We ran r²SCAN on a neutral O-site vacancy in Sc3VO6 (R-3) (O-rich) and found that its formation enthalpy is 6.42 eV. When Ce2NiRh3 (R-3m) is calculated with r2SCAN+rVV10, the formation enthalpy is -0.67 eV atom⁻¹. When ZnRuO4 (P2/c) is calculated with r2SCAN+U, the theoretical bandgap is 0.23 eV. We ran GGA-PBEsol on Y3Ag3Ga8 (Immm) and found that its ρ_calc is 7.44 g/cc, its E_compound − E_competing phases is -7 meV per atom and its density of states at the Fermi energy is 0.21 per eV per atom.